Computed values

According to HISS, CuPt-ordered AsIn2P [R3m] has a calculated band gap of 1.26 eV. According to hybrid DFT (HSE06), Si5GeSn4 [I-4m2] (at 8 GPa) (remark: without LO-TO splitting) has a highest phonon wavenumber at q = 0 (without LO–TO splitting) of 410 cm-1. According to PET-OMAD-S (machine-learned potential), FeB-type lanthanum monosilicide has a bulk modulus of 66 GPa. According to DFT (PBEsol), monoclinic Cl2GaI3Na4 [Cm] has a ⟨ε∞⟩ of 3.762 and a n∞ (orientational average) of 1.940. According to DFT (r2SCAN), Cd5ZnS2Te4 [P3m1] has a formation enthalpy of -0.62 eV per atom. According to DFT (PBEsol), tetragonal Al3GeRu4 [P4/mmm] has a volumetric mass density of 8.755 g/cc, a mean distance to the closest neighbouring atom of 2.563 Å, a unit-cell parameter a of 2.982 Å, a lattice parameter c of 11.90 Å and an average distance from the Ru site to the atoms in its nearest-neighbour shell of 2.688 Å. According to LAK, tetragonal Mg2SSe [P-4m2] (1/1 superlattice) has a volume per atom of 24.5 Å³/atom. At the BEEF-vdW level, tetragonal GeIn3 [I4/mmm] shows a mean magnitude of the group velocity on the Fermi surface of 9.871 10⁵ m/s. At the optB88-vdW level, Zn4STe3 [P3m1] shows a bulk modulus of 48 GPa. According to r2SCAN+D3(BJ), rhombohedral F6OsRb [R-3m] (same cell size and shape as CsOsF6) has a net spin moment of 0.38 μ_B/atom. According to PET-OMAD-S (machine-learned potential), tetragonal As4Cd2GeSi [I-4] has a volume per atom of 24.4 Å³/atom. According to optB88-vdW, Rh2PdAl3 [P4/mmm] has a volume per atom of 14.1 Å³/atom.